{"compound": "Pd6TaMg", "space_group": "P4/mmm, no. 123", "system": "neutral tantalum monovacancy (VTa), cell size N_atoms = 32", "method": "r²SCAN", "mean outward shift of the defect site's first shell of neighbours [Å]": 0.011, "largest shift of a host atom [Å]": 0.027}
{"compound": "VMo3S5Se3", "space_group": "Pm, no. 6", "system": "neutral antisite vanadium on the selenium sublattice (site 2 of 3), cell size N_atoms = 24", "method": "r2SCAN+D3(BJ)", "remark": "doubtful", "mean outward shift of the defect site's first shell of neighbours [Å]": 0.206, "largest shift of a host atom [Å]": 0.707}
{"compound": "Sn3Ge4Si5", "space_group": "Pm, no. 6", "system": "neutral silicon monovacancy (VSi) (site 4 of 5), cell size N_atoms = 24", "method": "r²SCAN", "mean outward shift of the defect site's first shell of neighbours [Å]": -0.154, "largest shift of a host atom [Å]": 0.267}
{"compound": "HfW2Fe9", "space_group": "R-3m", "system": "neutral W vacancy, 36-atom cell", "method": "r²SCAN", "mean outward shift of the defect site's first shell of neighbours [Å]": -0.003, "largest shift of a host atom [Å]": 0.117}
{"compound": "Al5Ga3As8", "space_group": "Cm, no. 8", "system": "neutral antisite arsenic on the gallium sublattice (AsGa) (site 2 of 2), cell size N_atoms = 64", "method": "r²SCAN", "mean outward shift of the defect site's first shell of neighbours [Å]": 0.142, "largest shift of a host atom [Å]": 0.166}
{"compound": "AlCuCo", "space_group": "P3m1, no. 156", "system": "neutral cobalt monovacancy (VCo), cell size N_atoms = 27", "method": "r²SCAN", "mean outward shift of the defect site's first shell of neighbours [Å]": 0.005, "largest shift of a host atom [Å]": 0.079}
{"compound": "Y2CoNi3Ga4", "space_group": "P-4m2", "system": "neutral Ni vacancy (4-fold site), 30-atom cell", "method": "r²SCAN", "mean outward shift of the defect site's first shell of neighbours [Å]": -0.263, "largest shift of a host atom [Å]": 0.332}
{"compound": "Bi2Pt7CaP2", "space_group": "I4/mmm, no. 139", "system": "neutral antisite calcium on the bismuth sublattice (CaBi), cell size N_atoms = 24", "method": "r²SCAN", "mean outward shift of the defect site's first shell of neighbours [Å]": 0.004, "largest shift of a host atom [Å]": 0.058}
{"compound": "Al2Ga2BAs5", "space_group": "Cm, no. 8", "system": "neutral aluminum monovacancy (VAl) (site 1 of 2), cell size N_atoms = 30", "method": "r²SCAN", "mean outward shift of the defect site's first shell of neighbours [Å]": -0.158, "largest shift of a host atom [Å]": 0.291}
{"compound": "CoTeBr", "space_group": "Pmmn, no. 59", "system": "neutral antisite bromine on the tellurium sublattice (BrTe), cell size N_atoms = 24", "method": "rVV10", "mean outward shift of the defect site's first shell of neighbours [Å]": -0.005, "largest shift of a host atom [Å]": 0.107}
{"compound": "In4TlI5", "space_group": "C2/m, no. 12", "system": "neutral indium monovacancy (VIn) (site 2 of 2), cell size N_atoms = 30", "method": "GGA-PBEsol", "mean outward shift of the defect site's first shell of neighbours [Å]": 0.056, "largest shift of a host atom [Å]": 0.172}
{"compound": "CoCr8", "space_group": "I4/mmm, no. 139", "system": "neutral chromium monovacancy (VCr) (next to 2 Co and 6 Cr), cell size N_atoms = 27", "method": "GGA-PBEsol", "mean outward shift of the defect site's first shell of neighbours [Å]": -0.014, "largest shift of a host atom [Å]": 0.026}
{"compound": "RhRu3Y4", "space_group": "P4/mmm, no. 123", "system": "neutral rhodium monovacancy (VRh), cell size N_atoms = 32", "method": "r²SCAN", "mean outward shift of the defect site's first shell of neighbours [Å]": -0.015, "largest shift of a host atom [Å]": 0.018}
{"compound": "La2AgAu3Sn4", "space_group": "P-4m2", "system": "neutral Au vacancy (4-fold site), 30-atom cell", "method": "r²SCAN", "mean outward shift of the defect site's first shell of neighbours [Å]": -0.217, "largest shift of a host atom [Å]": 0.224}
{"compound": "Bi2GaZr3Hf3", "space_group": "P-62m, no. 189", "system": "neutral bismuth monovacancy (VBi), cell size N_atoms = 27", "method": "r²SCAN", "mean outward shift of the defect site's first shell of neighbours [Å]": -0.045, "largest shift of a host atom [Å]": 0.132}
{"compound": "PdTi2N", "space_group": "R-3m, no. 166", "system": "neutral antisite titanium on the palladium sublattice (TiPd), cell size N_atoms = 28", "method": "r²SCAN", "mean outward shift of the defect site's first shell of neighbours [Å]": -0.008, "largest shift of a host atom [Å]": 0.080}
{"compound": "Ni4TiHf2Ge4", "space_group": "Immm, no. 71", "system": "neutral hafnium monovacancy (VHf), cell size N_atoms = 33", "method": "r²SCAN", "mean outward shift of the defect site's first shell of neighbours [Å]": -0.019, "largest shift of a host atom [Å]": 0.138}
{"compound": "Ni9Hf2Ca", "space_group": "R-3m, no. 166", "system": "neutral hafnium monovacancy (VHf), cell size N_atoms = 36", "method": "r²SCAN", "mean outward shift of the defect site's first shell of neighbours [Å]": -0.021, "largest shift of a host atom [Å]": 0.328}
{"compound": "AgUCsSe3", "space_group": "Cmcm, no. 63", "system": "neutral uranium monovacancy (VU), cell size N_atoms = 36", "method": "GGA-PBEsol", "mean outward shift of the defect site's first shell of neighbours [Å]": 0.238, "largest shift of a host atom [Å]": 0.356}
{"compound": "InPd3Nb12", "space_group": "Pmmm, no. 47", "system": "neutral niobium monovacancy (VNb) (site 4 of 5), cell size N_atoms = 32", "method": "r²SCAN", "mean outward shift of the defect site's first shell of neighbours [Å]": -0.021, "largest shift of a host atom [Å]": 0.134}
{"compound": "Ga5CuTe8", "space_group": "C2, no. 5", "system": "neutral tellurium monovacancy (VTe) (site 3 of 4), cell size N_atoms = 42", "method": "r²SCAN", "mean outward shift of the defect site's first shell of neighbours [Å]": -0.120, "largest shift of a host atom [Å]": 0.730}
{"compound": "Zr2HfSrN4", "space_group": "R3m, no. 160", "system": "neutral strontium monovacancy (VSr), cell size N_atoms = 32", "method": "r²SCAN", "mean outward shift of the defect site's first shell of neighbours [Å]": 0.083, "largest shift of a host atom [Å]": 0.091}
{"compound": "RuV3", "space_group": "Fm-3m, no. 225", "system": "neutral vanadium monovacancy (v(V)) (next to 8 V), cell size N_atoms = 32", "method": "r²SCAN", "mean outward shift of the defect site's first shell of neighbours [Å]": -0.049, "largest shift of a host atom [Å]": 0.049}
{"compound": "Ta2O5", "space_group": "Cmcm, no. 63", "system": "neutral oxygen monovacancy (VO) (site 2 of 3), cell size N_atoms = 42", "method": "r²SCAN", "mean outward shift of the defect site's first shell of neighbours [Å]": 0.291, "largest shift of a host atom [Å]": 1.204}
{"compound": "SrCaBi6", "space_group": "P4/mmm", "system": "neutral Ca vacancy, 32-atom cell", "method": "r²SCAN", "mean outward shift of the defect site's first shell of neighbours [Å]": -0.112, "largest shift of a host atom [Å]": 0.155}
{"compound": "ScMg7", "space_group": "Fm-3m, no. 225", "system": "neutral scandium monovacancy (VSc), cell size N_atoms = 64", "method": "r²SCAN", "mean outward shift of the defect site's first shell of neighbours [Å]": -0.003, "largest shift of a host atom [Å]": 0.024}
{"compound": "Hf2Zr3N5", "space_group": "I4/mmm", "system": "neutral Zr vacancy (site 1 of 2), 50-atom cell", "method": "r²SCAN", "mean outward shift of the defect site's first shell of neighbours [Å]": 0.086, "largest shift of a host atom [Å]": 0.127}
{"compound": "ZnCa", "space_group": "Cmcm, no. 63", "system": "neutral calcium monovacancy (VCa), cell size N_atoms = 24", "method": "r²SCAN", "mean outward shift of the defect site's first shell of neighbours [Å]": 0.075, "largest shift of a host atom [Å]": 0.223}
{"compound": "Ti5Mo", "space_group": "P-1", "system": "neutral Mo vacancy, 36-atom cell", "method": "r²SCAN", "remark": "doubtful: the result may have an error that comes from the set-up or the analysis", "mean outward shift of the defect site's first shell of neighbours [Å]": -0.116}
{"compound": "IrRu2Sc3", "space_group": "P4/mmm, no. 123", "system": "neutral antisite iridium on the scandium sublattice (IrSc) (next to 8 Ru), cell size N_atoms = 24", "method": "r²SCAN", "mean outward shift of the defect site's first shell of neighbours [Å]": -0.049, "largest shift of a host atom [Å]": 0.051}
{"compound": "RuTiO3", "space_group": "R-3, no. 148", "system": "neutral ruthenium monovacancy (VRu), cell size N_atoms = 40", "method": "r²SCAN", "mean outward shift of the defect site's first shell of neighbours [Å]": 0.089, "largest shift of a host atom [Å]": 0.182}
{"compound": "In8P6AsSb", "space_group": "Pm", "system": "neutral P vacancy (site 2 of 6), 32-atom cell", "method": "r²SCAN", "mean outward shift of the defect site's first shell of neighbours [Å]": -0.183, "largest shift of a host atom [Å]": 0.860}